DFT results

Within PET-OMAD-S (machine-learned potential), w-BN ((0001)-plane biaxial strain: +1.5%, cell clamped out of plane) is found to have an elastic strain energy of 8.288 meV/atom and an average in-plane stress (tensile positive) of 14.50 GPa.
Within GLLB-SC, cubic GaP (biaxial ε$_∥$ = +1.2%, (001) plane) is found to have an electron effective mass m* of 0.32 m0. Measurements on unstrained GaP (zincblende, F-43m) find an electron mass of 0.35 m_e (X minimum).